First-principles data

rutile TiO2 (No. 136), Cu substitutional on Ti, charge 0, spin 3/2, about C1 symmetry, nucleus: Ti with 6 O at 1.88 to 2.10 Å, 3.49 Å from the atom with the most spin by DD-PBE0 on HSE06 geometries (remark: hardly checked against measurements for such a metal; a lower, rearranged state exists) -> isotropic hyperfine parameter a for ⁴⁷Ti -0.63 MHz, ⁴⁷Ti anisotropic hyperfine coupling b (A∥ = a + 2b) -0.16 MHz